DFT results

Hf₂NbTi₂C₅ [R3̄m, no. 166], neutral Ti_Nb defect, 40-atom cell; PBEsol; mean density of states in a window of roughly ±0.4 eV centred on EF 0.215 states/eV per atom
ZrW2MoS8 [Pmm2]; HSE06+D3(BJ); mean density of states in a window of roughly ±0.4 eV centred on EF 0.152 states/eV per atom
Ta₂NbIr [P4₂/mmc, no. 131], neutral v_Ir defect, 32-atom cell; PBEsol; mean density of states in a window of roughly ±0.4 eV centred on EF 0.746 states/eV per atom
Sr₂Cu₃S₄O [Imm2, no. 44]; r2SCAN; mean density of states in a window of roughly ±0.4 eV centred on EF 0.481 states/eV per atom
La4Ni3Sb8 [P-4m2]; MVS; mean density of states in a window of roughly ±0.4 eV centred on EF 0.588 states/eV per atom
Ti₂PtPdGa₂ [P6̄m2, no. 187], Pb_Ga defect (next to 3 Pd, 2 Pt and 6 Ti), 1 in 12; r2SCAN; mean density of states in a window of roughly ±0.4 eV centred on EF 0.647 states/eV per atom
MnPdTe₂ [R3m, no. 160], Bi_Te defect (next to 3 Mn and 1 Pd), 1 in 14; rev-vdW-DF2; mean density of states in a window of roughly ±0.4 eV centred on EF 0.531 states/eV per atom; electron spin polarization in an energy window around EF 18.40 %; net magnetic moment of the simulation cell (spin only) 24.12 μB; maximum site-projected spin moment 3.600 μB
V3Cr5 [Im-3m], Co substituting for Cr (next to 8 Cr), 1 in 20; r2SCAN; mean density of states in a window of roughly ±0.4 eV centred on EF 0.739 states/eV per atom
Zr₃Au₂In [P4/mmm, no. 123], W_Zr defect (next to 4 Au, 4 In and 4 Zr), 1 in 12; optB88-vdW; mean density of states in a window of roughly ±0.4 eV centred on EF 0.869 states/eV per atom
HfTi₂Ni₂Si₃ [Pm, no. 6], neutral v_Ni defect (3-fold site), 32-atom cell; HISS; mean density of states in a window of roughly ±0.4 eV centred on EF 0.495 states/eV per atom
1T-titanium(IV) selenide [P3̄m1, no. 164], Cd_Ti defect, 1 in 9; HSE12s; mean density of states in a window of roughly ±0.4 eV centred on EF 0.231 states/eV per atom
TiTaCr₄ [F4̄3m, no. 216], neutral Ti_Cr defect, 24-atom cell; optPBE-vdW; mean density of states in a window of roughly ±0.4 eV centred on EF 0.697 states/eV per atom
hollandite KCr₄O₈; HSE06; mean density of states in a window of roughly ±0.4 eV centred on EF 0.147 states/eV per atom; electron spin polarization in an energy window around EF 100 %; maximum site-projected spin moment 2.115 μB
Ti₃Ni₄ [R3̄, no. 148], Zr_Ti defect, 1 in 12; PBEsol; mean density of states in a window of roughly ±0.4 eV centred on EF 0.861 states/eV per atom
Pd₂Bi [P6̄2m, no. 189], Ag_Pd defect (13-fold site), 1 in 18; optB88-vdW; mean density of states in a window of roughly ±0.4 eV centred on EF 0.494 states/eV per atom
Ti₄PdS₈ [C2/m, no. 12], neutral Pdᵢ defect, 26-atom cell; r2SCAN; mean density of states in a window of roughly ±0.4 eV centred on EF 0.360 states/eV per atom